When monoclinic Ga2O3 (β phase, C2/m) with a substitutional Se density of 6.3×10²⁰/cm³ (1.11% of the O lattice sites) (periodic array of neutral dopants, site beside 3 Ga (1 of them tetrahedral), at the undoped r2SCAN lattice, no spin-orbit coupling) is calculated with r2SCAN (remark: not checked against measurements), the calculated mean energy of the lowest impurity band in the gap (above the valence band edge) is 0.21 eV, the calculated bottom of the lowest impurity band in the gap (above the valence band edge) is 0.19 eV, the calculated top of the lowest impurity band in the gap (above the valence band edge) is 0.24 eV, the filling of the lowest impurity band in the gap is 100 %, the share on Se of the lowest impurity band in the gap is 22 % and the share on Se's neighbors of the lowest impurity band in the gap is 8 %.

We ran HSE06 on r²SCAN geometries on R3m-phase InGaZnO4 doped on the Zn site at As/(As + Zn) = 11.1 at.% (1.4×10²¹ As atoms/cm³) (crystal with Ga and Zn in separate layers, periodic array of neutral dopants, at the undoped r2SCAN lattice, site symmetry 1, no spin-orbit coupling) (remark: not checked against measurements; another form is close in energy, and other methods may prefer it; the valence band edge is ill-defined) and found that its calculated mean energy of the lowest impurity band in the gap (above the valence band edge) is 0.05 eV, its calculated bottom of the lowest impurity band in the gap (above the valence band edge) is 0.02 eV, its calculated top of the lowest impurity band in the gap (above the valence band edge) is 0.12 eV, its filling of the lowest impurity band in the gap is 100 %, its share on As of the lowest impurity band in the gap is 0.0 % and its share on As's neighbors of the lowest impurity band in the gap is 27 %.